Calculated properties

Task: estimate the r2SCAN+D4 result for La6(NH2)2As5 (C2/m, monoclinic).
Answer: calculated density 5.41 g/cm3, formation energy with respect to competing phases 58 meV atom⁻¹ and total density of states (TDOS) at E_F 0.21 per eV per atom

Task: estimate the r²SCAN result for Eu4MgC3P2 (I-4m2, tetragonal).
Answer: formation energy -0.61 eV atom⁻¹

Q: What does r²SCAN give for iron monosilicide (FeSi) (P6/mmm, hexagonal)?
A: The mean atomic volume is 12.9 Å³/atom.

Q: What does r2SCAN+U give for manganese monoxide (MnO) (P6_3/mmc, hexagonal)?
A: The calculated direct gap E_g^dir is 1.53 eV.

Task: estimate the r2SCAN+rVV10 result for CsHf11Bi3 (P-3m1, trigonal).
Answer: formation energy -0.07 eV atom⁻¹

Q: What does r²SCAN give for Rb2ScAl9C2Se12 (P-4m2, tetragonal)?
A: The mean atomic volume is 22.6 Å³/atom.

Q: What does r2SCAN0 give for ZnPdF6 (R-3, rhombohedral)?
A: The total magnetic moment per atom is 0.00 μB/atom.

Task: estimate the r2SCAN+rVV10 result for LiMgGa3SiTe2Se6 (P1, triclinic).
Answer: total magnetic moment per atom 0.00 μB/atom